Crystal, Space group, Theory, Result, experiment
Cs3K2HgF9, P-3m1, r2SCAN meta-GGA, first-neighbor distance r(Hg–F) 2.09 Å; first-neighbor distance r(K–F) 2.48 Å; first-neighbor distance r(Cs–F) 2.95 Å, -
CuSeO3, P21/c, r2SCAN meta-GGA, E_form -0.79 eV/atom, "CuSeO3 (phase not stated): formation enthalpy -386.9 kJ/mol (single crystal, 298.15 K, solution calorimetry)"
HgMo(SO4)2, R-3, r2SCAN+U, conduction-band effective mass parallel to the ab plane 2.2 m0, -
WBaO4-II, -, r2SCAN meta-GGA, elastic stiffness constant C11 157 GPa; elastic stiffness constant C12 35.0 GPa; elastic stiffness constant C13 57.5 GPa; elastic stiffness constant C22 131 GPa; elastic stiffness constant C23 44.3 GPa; elastic stiffness constant C33 111 GPa, -